{"formula": "TaWMo3S10", "sg": "Cm", "xc": "HSE12s", "theoretical bandgap energy [eV]": 0.0}
{"formula": "Pd5Au2Te", "sg": "I4/mmm, tetragonal", "case": "(100) facet, thickness t = 10.2 Å", "xc": "HSE", "theoretical bandgap energy [eV]": 0.0}
{"formula": "SiTe", "sg": "Cmc21, orthorhombic", "measured": "SiTe (amorphous): optical gap = 1.24 eV (mobility edge to mobility edge transition, pump-probe reflectivity)", "xc": "HSE06+D3", "theoretical bandgap energy [eV]": 1.0}
{"formula": "Cd2HgZnTe4", "sg": "P1, triclinic", "xc": "GW (G0W0@PBEsol)", "theoretical bandgap energy [eV]": 0.9}
{"formula": "KPtF6", "case": "(11-20) surface slab, thickness t ≈ 7 Å", "xc": "GGA-PBEsol", "theoretical bandgap energy [eV]": 0.0}
{"formula": "Co2TlSe2", "sg": "I4/mmm, tetragonal", "xc": "HSE", "theoretical bandgap energy [eV]": 0.0}
{"formula": "TaNbSnO6", "sg": "Cm, monoclinic", "xc": "M11", "theoretical bandgap energy [eV]": 8.6}
{"formula": "Sc2AlN3", "sg": "I4/mmm, tetragonal", "xc": "evGW0@r2SCAN", "theoretical bandgap energy [eV]": 1.2}
{"formula": "ZnP2", "sg": "Pna21, orthorhombic", "case": "(010) facet, thickness t = 5.1 Å", "measured": "bulk ZnP2 (black modification (type 2)): band gap = 1.6 eV (single crystal, 2 K, from C exciton series, E parallel to c)", "xc": "HSE", "theoretical bandgap energy [eV]": 0.0}
{"formula": "RbSb", "sg": "P212121", "case": "(001) surface, 6.4 Å film", "measured": "bulk RbSb (P212121): band gap = 0.88 eV", "xc": "sX-LDA", "theoretical bandgap energy [eV]": 1.0}
{"formula": "ZrNiIr", "sg": "Imma, orthorhombic", "xc": "HSE", "theoretical bandgap energy [eV]": 0.0}
{"formula": "LaNiBi", "sg": "F-43m, cubic", "xc": "rMS-RPBEl", "theoretical bandgap energy [eV]": 0.5}